First-principles data

AlB2-type TaB2 (P6/mmm), (11-20) surface, 7.7 Å film / DFT-LDA (remark: doubtful: it includes the strain energy of another functional's geometry) / surface formation energy: 2.97 J/m2
CsTlTe (P3m1) / RS-DDH / calculated widest band gap in the vicinity of the Fermi level: 2.573 eV / calculated HOMO-LUMO gap: 2.573 eV
Fe3PtNi4 (R-3m), neutral v_Ni (next to 6 Fe and 6 Ni), 32 atoms/cell / HSE / mean density of states in a window of roughly ±0.4 eV centred on E_F: 0.323 states/eV per atom / spin polarization near the Fermi level: -42.24 % / maximum local spin moment: 3.339 Bohr magnetons
LuCuAl (10-10) surface (P-62m), slab thickness = 6.0 Å / r²SCAN / vacuum work function: 3.39 eV